{"compound": "VBe4C3", "space_group": "R-3m", "method": "LDA", "depth of absorption at 30.4 nm by TDDFT [nm]": 30.7, "depth of absorption at 58.4 nm by TDDFT [nm]": 8.3, "reflectance at 30.4 nm by TDDFT [%]": 0.60, "reflectance at 58.4 nm by TDDFT [%]": 29.8}
{"compound": "cubic Cs2NaFeCl6", "method": "LDA", "depth of absorption at 30.4 nm by TDDFT [nm]": 97.1, "depth of absorption at 58.4 nm by TDDFT [nm]": 10.3, "reflectance at 30.4 nm by TDDFT [%]": 0.34, "reflectance at 58.4 nm by TDDFT [%]": 12.2, "depth of absorption at 30.4 nm over that at 58.4 nm": 9.4}
{"compound": "antifluorite Li2S", "method": "LDA", "depth of absorption at 30.4 nm by TDDFT [nm]": 664.5, "depth of absorption at 58.4 nm by TDDFT [nm]": 29.5, "reflectance at 30.4 nm by TDDFT [%]": 0.08, "reflectance at 58.4 nm by TDDFT [%]": 5.1, "depth of absorption at 30.4 nm over that at 58.4 nm": 22.5}
{"compound": "Li2BaGeS4", "space_group": "I-42m", "method": "r2SCAN", "depth of absorption at 30.4 nm by TDDFT [nm]": 123.9, "depth of absorption at 58.4 nm by TDDFT [nm]": 13.4, "reflectance at 30.4 nm by TDDFT [%]": 0.25, "reflectance at 58.4 nm by TDDFT [%]": 8.8, "depth of absorption at 30.4 nm over that at 58.4 nm": 9.2}
{"compound": "CaHfRh4Si4", "space_group": "P4/mmm", "method": "LDA", "depth of absorption at 30.4 nm by TDDFT [nm]": 14.6, "depth of absorption at 58.4 nm by TDDFT [nm]": 12.9, "reflectance at 30.4 nm by TDDFT [%]": 1.44, "reflectance at 58.4 nm by TDDFT [%]": 11.9}
{"compound": "K2LiAlH6", "space_group": "Fm-3m", "method": "LDA", "depth of absorption at 30.4 nm by TDDFT [nm]": 60.5, "depth of absorption at 58.4 nm by TDDFT [nm]": 25.0, "reflectance at 30.4 nm by TDDFT [%]": 0.51, "reflectance at 58.4 nm by TDDFT [%]": 1.4, "depth of absorption at 30.4 nm over that at 58.4 nm": 2.4}
{"compound": "Ir2BeAl", "space_group": "Fm-3m", "method": "r2SCAN", "depth of absorption at 30.4 nm by TDDFT [nm]": 13.7, "depth of absorption at 58.4 nm by TDDFT [nm]": 7.2, "reflectance at 30.4 nm by TDDFT [%]": 1.68, "reflectance at 58.4 nm by TDDFT [%]": 24.4}
{"compound": "LiAlCl4", "space_group": "I-4", "method": "LDA", "depth of absorption at 30.4 nm by TDDFT [nm]": 479.1, "depth of absorption at 58.4 nm by TDDFT [nm]": 13.6, "reflectance at 30.4 nm by TDDFT [%]": 0.24, "reflectance at 58.4 nm by TDDFT [%]": 6.5, "depth of absorption at 30.4 nm over that at 58.4 nm": 35.2}
{"compound": "MgSeCl6", "space_group": "R-3", "method": "LDA", "depth of absorption at 30.4 nm by TDDFT [nm]": 297.7, "depth of absorption at 58.4 nm by TDDFT [nm]": 10.3, "reflectance at 30.4 nm by TDDFT [%]": 0.37, "reflectance at 58.4 nm by TDDFT [%]": 11.7, "depth of absorption at 30.4 nm over that at 58.4 nm": 29.0}